Calculated properties

LaAg3Sc2O6 (11-20) surface (space group P6_3/mcm) / DFT (r2SCAN) / surface formation energy: 0.69 J/m²
Mn2Fe2Co (11-20) surface (space group R3m) / DFT (r2SCAN) / surface formation energy: 2.09 J/m²
RuOs2O6 (space group Pbcn), (110) surface / DFT (r2SCAN) / surface formation energy: 1.77 J/m²
kagome FeSn (space group P6/mmm), (0001) surface / DFT (r2SCAN) / surface formation energy: 1.02 J/m²
Mn3IrAl (space group P212121), (021) surface / DFT (r2SCAN) / surface formation energy: 1.89 J/m²
(NH4)3Ta3Cl10 (21-31) surface (space group R-3m) / DFT (r2SCAN) / surface formation energy: 0.10 J/m²
NbMoMn4AlSn (space group P4/mmm), (112) surface / r2SCAN+rVV10 / surface formation energy: 1.88 J/m²
MnFe6 (space group P-6m2), (21-31) surface / DFT (r2SCAN) / surface formation energy: 2.06 J/m²
Ca5Sb3 (11-22) surface (space group P6_3/mcm) / r2SCAN+rVV10 / surface formation energy: 0.76 J/m²
CaNiPd6 (3 1 1) surface (space group Fm-3m) / DFT (r2SCAN) / surface formation energy: 1.40 J/m²
chalcopyrite zinc tin nitride (1 0 2) surface / r2SCAN+rVV10 / surface formation energy: 1.97 J/m²
MgB2C6 (0 0 1) surface (space group P2_1/c) / DFT (r2SCAN) / surface formation energy: 0.99 J/m²